DFT results

Q: What does mBEEF give for a (110) slab of ZrTiMoPd (space group F-43m, cubic) (6.8 Å film) (remark: doubtful: it includes the strain energy of another functional's geometry)?
A: The E_surf is 2.08 J m⁻².

Task: estimate the DFT-HSE06 result for a (101) slab of Y₅Ru₄Ni (space group P4/mmm, tetragonal) (9.9 Å film) (remark: doubtful: it includes the strain energy of another functional's geometry).
Answer: E_surf 1.99 J m⁻²

Q: What does WC give for a (11-20) slab of AuAg (space group P-6m2, hexagonal) (5.7 Å film) (remark: doubtful: it includes the strain energy of another functional's geometry)?
A: The E_surf is 1.32 J m⁻².

Task: estimate the TM result for a (100) slab of LaPtPdAl₂ (space group P4/nmm, tetragonal) (8.7 Å film) (remark: doubtful: it includes the strain energy of another functional's geometry).
Answer: E_surf 1.51 J m⁻²

Q: What does DFT-r2SCAN give for a (010) slab of zirconium ditelluride (space group C2/m, monoclinic) (3.9 Å film)?
A: The E_surf is 0.36 J m⁻².

Q: What does HISS give for a (11-20) slab of Zr₄CN₃ (space group P-3m1, trigonal) (6.4 Å film) (remark: doubtful: it includes the strain energy of another functional's geometry)?
A: The E_surf is 2.77 J m⁻².

Q: What does r²SCAN+rVV10 give for the (11-20) surface of FrPbCO3F (space group P-6m2) (8.1 Å film) (remark: doubtful: the cells may differ in a second way, such as a distortion that only some of them made, so their differences needn't come from the stated change)?
A: The E_surf is 0.36 J m⁻².

Task: estimate the DFT-PBEsol result for a (100) slab of Ba₂SrGe₆ (space group Immm, orthorhombic) (9.3 Å film).
Answer: E_surf 0.68 J m⁻²

Task: estimate the HSEsol result for a (11-20) slab of CsAgSnCl₆ (space group P312, trigonal) (13.6 Å film) (remark: doubtful: it includes the strain energy of another functional's geometry).
Answer: E_surf 0.18 J m⁻²

Q: What does DFT-PBEsol give for a (100) slab of IrPt₄Pd₃ (space group I4/mmm, tetragonal) (3.9 Å film) (remark: doubtful: the cells may differ in a second way, such as a distortion that only some of them made, so their differences needn't come from the stated change)?
A: The E_surf is 2.23 J m⁻².

Task: estimate the DFT-PBEsol result for a (010) slab of Ge₃O₄ (space group Pbam, orthorhombic) (20.9 Å film).
Answer: E_surf 0.37 J m⁻²

Q: What does HSE12 give for a (100) slab of Sr₂CuGaO₃S (space group P4/nmm, tetragonal) (5.8 Å film) (remark: doubtful: it includes the strain energy of another functional's geometry)?
A: The E_surf is 0.98 J m⁻².

Task: estimate the MACE-MPA-0 (machine-learned potential) result for a (100) slab of actinium oxychloride (space group P4/nmm, tetragonal) (4.2 Å film).
Answer: E_surf 0.45 J m⁻²

Task: estimate the rSCAN result for a (11-20) slab of Pb₄SnS₄Te (space group R3m, rhombohedral) (4.2 Å film) (remark: doubtful: it includes the strain energy of another functional's geometry).
Answer: E_surf 0.19 J m⁻²

Q: What does DFT-PBEsol give for a (10-11) slab of Pt₂NiIn₄ (space group R-3m, rhombohedral) (7.2 Å film)?
A: The E_surf is 0.88 J m⁻².

Q: What does N12 give for a (11-20) slab of ScInAl (space group P-6m2, hexagonal) (11.6 Å film)?
A: The E_surf is 1.14 J m⁻².

Task: estimate the PET-OMat-S (machine-learned potential) result for a (100) slab of HfCoPt₂ (space group I4/mmm, tetragonal) (7.8 Å film).
Answer: E_surf 2.08 J m⁻²

Q: What does DFT (LDA) give for a (010) slab of Ge₃Se₂Te (space group P2₁/m, monoclinic) (10.1 Å film) (remark: doubtful: it includes the strain energy of another functional's geometry)?
A: The E_surf is 0.45 J m⁻².

Task: estimate the DFT-r2SCAN result for a (001) slab of Zr₄N₅ (space group C2/m, monoclinic) (20.4 Å film).
Answer: E_surf 1.42 J m⁻²

Task: estimate the DFT-PBEsol result for a (100) slab of In₂Te (space group C2/m, monoclinic) (12.9 Å film).
Answer: E_surf 0.36 J m⁻²

Task: estimate the DFT-r2SCAN result for a (11-20) slab of lanthanum lutetium oxide (space group P6₃/mmc, hexagonal) (7.6 Å film).
Answer: E_surf 1.16 J m⁻²

Q: What does DFT-HSE06 give for a (11-20) slab of Cd₃Zn₂S₂Se₃ (space group R3m, rhombohedral) (8.2 Å film)?
A: The E_surf is 0.29 J m⁻².

Q: What does DFT (LDA) give for a (11-20) slab of Sb₃Te₂ (space group R-3m, rhombohedral) (10.5 Å film) (remark: doubtful: it includes the strain energy of another functional's geometry)?
A: The E_surf is 0.54 J m⁻².

Q: What does PBEsol+D3(BJ) give for a (010) slab of CdGePAs (space group Cc, monoclinic) (12.4 Å film) (remark: doubtful: it includes the strain energy of another functional's geometry)?
A: The E_surf is 0.93 J m⁻².

Task: estimate the DFT-r2SCAN result for a (110) slab of BaSrMgIn (space group F-43m, cubic) (11.7 Å film).
Answer: E_surf 0.44 J m⁻²

Task: estimate the PET-OMAD-S (machine-learned potential) result for the (100) surface of ScRhCu2 (space group I4/mmm) (5.5 Å film).
Answer: E_surf 2.01 J m⁻²

Task: estimate the r²SCAN+rVV10+SOC result for a (010) slab of Sc₃In₂Te₆ (space group C2/m, monoclinic) (12.3 Å film) (remark: doubtful: it includes the strain energy of another functional's geometry).
Answer: E_surf 0.75 J m⁻²

Task: estimate the MACE-MPA-0 (machine-learned potential) result for a (10-10) slab of Cu₇Zn₂ (space group P-62m, hexagonal) (6.0 Å film).
Answer: E_surf 1.11 J m⁻²

Q: What does r²SCAN+SOC give for a (001) slab of IrPtGe₂ (space group P2₁/m, monoclinic) (18.6 Å film) (remark: doubtful: it includes the strain energy of another functional's geometry)?
A: The E_surf is 1.59 J m⁻².

Q: What does DFT-r2SCAN give for the (10-10) surface of NbTi2C3 (space group P-3m1) (8.0 Å film)?
A: The E_surf is 3.82 J m⁻².

Task: estimate the DFT-PBEsol result for a (11-20) slab of VNiGa (space group P6₃/mmc, hexagonal) (8.2 Å film).
Answer: E_surf 1.98 J m⁻²

Task: estimate the EAM (force field) result for a (11-20) slab of Ti₂TaCu₆ (space group P6/mmm, hexagonal) (10.9 Å film).
Answer: E_surf 1.67 J m⁻²